Simulation summary

Rb$_4$Fe$_{10}$O$_{17}$ (R3, #146) was studied in DFT (r2SCAN), where its net moment equals 0.00 μB per atom.
Within DFT (PBE), K2PtCl6-type Rb$_2$MnCl$_6$ is found to have a net moment of 0.00 μB per atom.
Ti$_8$H$_7$ (Fm$\bar{3}$m, #225) was studied in DFT (r2SCAN), where its net moment equals 0.00 μB per atom.
Sr$_2$PH (R$\bar{3}$m, #166) was studied in DFT (r2SCAN), where its net moment equals 0.00 μB per atom.
CuZnI3 (Cm) was studied in r2SCAN+rVV10, where its net moment equals 0.00 μB per atom.
Within r2SCAN+rVV10, TlSr2InCl6 (Amm2) is found to have a net moment of 0.00 μB per atom.
Within DFT (r2SCAN), ScFe$_2$P$_2$ (I4/mmm, #139) is found to have a net moment of 0.00 μB per atom.
Within DFT (PBE), Ti3NiB2 (Amm2) is found to have a net moment of 0.00 μB per atom.
Na2PtGe (P63/mmc) was studied in r2SCAN+rVV10, where its net moment equals 0.00 μB per atom.
Within DFT (r2SCAN), Cs$_2$MnV$_2$O$_6$Br$_2$ (Cmm2, #35) is found to have a net moment of 0.00 μB per atom.
Within DFT (r2SCAN), ThPt$_6$B$_3$ (P$\bar{6}$m2, #187) is found to have a net moment of 0.00 μB per atom.
Within DFT (r2SCAN), Na$_5$Ni$_6$As$_6$ (Cmm2, #35) is found to have a net moment of 0.00 μB per atom.
NaTe (P6$_3$/mmc, #194) was studied in DFT (r2SCAN), where its net moment equals 0.00 μB per atom.
Within DFT (r2SCAN), Li$_2$Pd$_2$Sn (R3m, #160) is found to have a net moment of 0.00 μB per atom.
Within hybrid DFT (HSE06), Sr2CrMoO6 (Fm-3m) is found to have a net moment of 0.00 μB per atom.
Within r2SCAN+U, AlVO$_4$ (I$\bar{4}$, #82) is found to have a net moment of 0.00 μB per atom.
MgFe$_3$O$_2$(PO$_4$)$_2$ (P2$_1$/c, #14) was studied in r2SCAN+U, where its net moment equals 0.00 μB per atom.
Within DFT (r2SCAN), Ca5Ti3F16 (R-3m) (remark: the magnetic order is undecided) is found to have a net moment of 0.08 μB per atom.
Within DFT (r2SCAN), Ho$_4$OsCd$_3$ (Im$\bar{3}$m, #229) (remark: 4f moments left out) is found to have a net moment of 0.00 μB per atom.
Heusler SmAg2In was studied in DFT (r2SCAN) (remark: 4f moments left out), where its net moment equals 0.00 μB per atom.
NiSn$_2$ (Pa$\bar{3}$, #205) was studied in DFT (PBE), where its net moment equals 0.00 μB per atom.
Within DFT (r2SCAN), CoMn$_2$Fe$_3$O$_8$ (P$\bar{1}$, #2) is found to have a net moment of 0.50 μB per atom.
Within r2SCAN+rVV10, PbSc2O4 (Cmcm) is found to have a net moment of 0.00 μB per atom.
Within DFT (r2SCAN), Hf9Pd10 (P4/mmm) is found to have a net moment of 0.21 μB per atom.
Within r2SCAN+rVV10, Hf$_2$PoBr$_6$ (C2/m, #12) is found to have a net moment of 0.00 μB per atom.
Y$_{12}$Ni$_2$Zn$_5$ (Immm, #71) was studied in DFT (r2SCAN), where its net moment equals 0.00 μB per atom.
LiMnAlF$_6$ (R3, #146) was studied in DFT (PBE), where its net moment equals 0.00 μB per atom.
Within r2SCAN+U, LaYMn2O6 (R3) is found to have a net moment of 0.80 μB per atom.
Th$_2$GeO$_6$ (Ccce, #68) was studied in DFT (r2SCAN), where its net moment equals 0.00 μB per atom.
Within r2SCAN+U, NiCoF6 (P-31c) is found to have a net moment of 0.38 μB per atom.
RbKNb2O6 (R3m) was studied in r2SCANh, where its net moment equals 0.00 μB per atom.
CsTl$_2$GaF$_6$ (Cm, #8) was studied in hybrid DFT (HSE06), where its net moment equals 0.00 μB per atom.